YFe<sub>2</sub>SiP [I4mm, No. 107]
functional: DFT (PBEsol)
average volume per atom: 13.9 Å3/atom

Sc<sub>4</sub>Al<sub>3</sub>N<sub>7</sub> [R3m, No. 160]
functional: DFT (PBEsol)
remark: doubtful: the gap is so narrow that the bands may be inverted
hole conductivity effective mass (directional harmonic mean): 0.445 m_0